- Ta2O5 (ditantalum pentoxide) in Cmmm, started as P2/m: DFT-r2SCAN energy per atom referenced to the Cmmm structure 0.00 meV per atom
- Nb2O5 in Pmmn: DFT-PBEsol energy per atom referenced to the Cmmm structure -12.99 meV per atom
- CoCu in R-3m: DFT (LDA) (remark: doubtful: it includes the strain energy of another functional's geometry) energy per atom referenced to the Cmmm structure -64.37 meV per atom
- CoAg in R-3m: DFT (LDA) (remark: doubtful: it includes the strain energy of another functional's geometry) energy per atom referenced to the Cmmm structure -63.27 meV per atom